{"formula": "ordered Ga0.75Al0.25P", "sg": "P-43m, #215", "case": "Re substituting for Al (Re_Al), alloy with ordered site occupancies", "xc": "r²SCAN", "nearest-neighbour distance dNN of Re (neighbour: P), charge -1 [Å]": 2.30, "off-centre displacement of the Re atom at charge -1 [Å]": 0.09}